Simulation summary

When Sn2Ag2Ca2Ba (R-3m) is calculated with PBEsol with spin–orbit coupling, the highest phonon energy is 25 meV.
We ran DFT-r2SCAN on lanthanum nickel borocarbide (I4/mmm) and found that its highest phonon energy is 160 meV.
When Ti3S4 (P63/m) is calculated with DFT-r2SCAN, the highest phonon energy is 50 meV.
When molybdenum hemicarbide (Pnnm) is calculated with DFT-r2SCAN, the highest phonon energy is 86 meV.
When RhNiAs (P4/nmm) is calculated with DFT-r2SCAN, the highest phonon energy is 40 meV.
We ran DFT-r2SCAN on HfGeTe (P4/nmm) and found that its highest phonon energy is 28 meV.
When AlTi2C (R-3m) is calculated with DFT-r2SCAN, the highest phonon energy is 84 meV.
We ran DFT-r2SCAN on skutterudite Ru4YP12 and found that its highest phonon energy is 60 meV.
We ran PBEsol on HSE06 bands on valence-band holes in ceria (cerium(IV) oxide) and found that its highest phonon energy is 70 meV.
When ZnY4S3 (I4/mmm) is calculated with DFT-r2SCAN, the highest phonon energy is 35 meV.
When Ba4RhAuZn2 (P-6m2) is calculated with DFT-r2SCAN, the highest phonon energy is 21 meV.
When W2C (P-31m) is calculated with PBEsol with spin–orbit coupling, the highest phonon energy is 94 meV.
When Mo2W3Nb2 (R-3m) is calculated with PBEsol with spin–orbit coupling, the highest phonon energy is 33 meV.
When valence-band holes in ordered MgTe0.75Se0.25 (P-4m2) is calculated with PBEsol on HSE06 bands with spin–orbit coupling, the highest phonon energy is 38 meV.
We ran PBEsol on HSE06 bands on conduction electrons in hexagonal dilithium peroxide (P63/mmc) and found that its highest phonon energy is 100 meV.
We ran PBEsol with spin–orbit coupling on NaCl-type yttrium monoantimonide and found that its highest phonon energy is 23 meV.